{"compound": "NbPt3", "space_group": "Pmmn", "method": "DFT (r2SCAN)", "formation energy [eV per atom]": -0.72}
{"compound": "Nb3Fe3Al2", "space_group": "C2/c", "method": "DFT (r2SCAN)", "remark": "the magnetic order is undecided", "largest atomic moment [μB]": 2.49, "magnetisation [T]": 0.00, "size of the spin polarisation at Fermi level [%]": 0.00, "lead of parallel spins over the best other order [meV per magnetic atom]": -56}